Task: estimate the HSE06 result for In₂TlRbI₂Cl₂ in P2/m.
Answer: volume 41.5 Å³/atom

Q: What does r2SCAN give for Au-site Cd in AuIr₂Sc₄ in R3̄m (sublattice concentration 1/4)?
A: The density of states within about 0.4 eV of the Fermi level is 0.555 states/eV per atom.

Q: What does LDA give for Al-site Ga in AlNaI₄ in I4̄ (sublattice concentration 1/8)?
A: The substitution energy is 0.83 eV.

Task: estimate the LDA result for SnGeSb₃O₁₀ in C2.
Answer: calculated band gap 0.00 eV

Q: What does r2SCAN give for the (100) surface of In4AlP5 in I-4m2 (6.1 Å film)?
A: The surface energy is 0.83 J/m2.

Q: What does PBEsol give for AlIn₂As₃ (1 1 0) in Cmc2₁ (thickness t = 8.2 Å)?
A: The surface energy is 0.55 J/m2.

Task: estimate the HSE06+D3(BJ) result for a free-standing 2D crystal of Bi₂Sb₃GaTe₉ in Cm (1-layer slab) (remark: doubtful: this k-mesh is coarse for a metal).
Answer: ionization energy 5.29 eV

Q: What does GAM give for a neutral Au vacancy (site 2 of 3) in AuSn3 in C2 (32-atom cell, Sn-rich) (remark: doubtful: it includes the strain energy of another functional's geometry)?
A: The formation energy is 0.46 eV.

Task: estimate the HSE06 result for the (001) surface of WPt2 in Cmcm (11.3 Å film) (remark: doubtful: it includes the strain energy of another functional's geometry).
Answer: surface energy 2.19 J/m2

Q: What does LAK give for CrSi₂ (0 0 1) in Fddd (thickness t = 10.5 Å)?
A: The net magnetic moment is 0.27 μB/atom.

Task: estimate the MS-B86bl result for a neutral missing F atom in HgCs₂F₆ in Fm3̄m (simulation box of 36 atoms).
Answer: density of states within about 0.4 eV of the Fermi level 0.580 states/eV per atom

Q: What does r2SCAN give for a film, in (010) orientation, of Ga₂Nb₃Ti (roughly 13 angstroms thick, using the ordered phase's crystallographic axes, outermost gallium atoms replaced by aluminum)?
A: The work function is 4.51 eV.